First-principles data

compound & symmetry & method & result \\
\hline
LaMgZn₂ & Amm2, orthorhombic & optPBE-vdW & mean density of states in a window of roughly ±0.2 eV centred on EF 0.593 states/eV per atom; avg. Fermi velocity vF 3.546 10⁵ m/s \\
Al₃SiCN₃ & Pm, monoclinic & DFT-r2SCAN & average distance from the Al site to its 4 nearest neighbors 1.914 Å \\